## CdO in P63/mmc, (0001) surface, 11.8 Å film
HSE06 results
VBM depth below vacuum: 5.9 eV

## ordered W<sub>0.75</sub>Mo<sub>0.25</sub>Si<sub>2</sub> in P4/mmm
HSE06 results
density of states N(E) averaged over approximately E<sub>F</sub> ± 0.4 eV: 0.068 states/eV per atom

## Ca<sub>2</sub>La<sub>3</sub>Ir<sub>2</sub> in C2/m, (110) surface plane, d<sub>slab</sub> = 7.5 Å
r2SCAN results
γ<sub>surf</sub>: 0.8 J m-2

## CaPtGe in Imm2
r2SCAN+rVV10 results
density of states N(E) averaged over approximately E<sub>F</sub> ± 0.2 eV: 0.340 states/eV per atom

## Tl<sub>2</sub>MnSiSe<sub>4</sub> in I-42m, (100) surface plane, d<sub>slab</sub> = 7.9 Å
PET-OMat-S (machine-learned potential) results
remark: not the ground state
γ<sub>surf</sub>: 0.1 J m-2

## In<sub>2</sub>Al<sub>4</sub>P<sub>5</sub>Sb in P3m1, neutral interstitial Cu, periodic cell with 36 atoms
DSH results
remark: doubtful
net magnetic moment of the simulation cell (spin only): 0.500 μ_B
maximum spin magnetic moment on a single atom: 0.042 μ_B

## Ir<sub>2</sub>CoAl in P3m1, (11-20) surface plane, d<sub>slab</sub> = 5.4 Å
LDA results
magnetization M: 0.4 μB per atom

## FeCo2NiB4 in Pm, Ru substituting for Fe, 1 in 4
r2SCAN results
density of states N(E) averaged over approximately E<sub>F</sub> ± 0.4 eV: 0.353 states/eV per atom